DFT results

Crystal	Case	Theory	Remark	Distance of closest approach (at 1000 eV) [Å]	Distance of closest approach (at 3000 eV) [Å]
hafnium–mercury neutral-atom pair in isolation	lowest state found, head-on (180° c.m. scattering), c.m. energies	scalar-relativistic LDA	not checked against measurements	0.771	0.584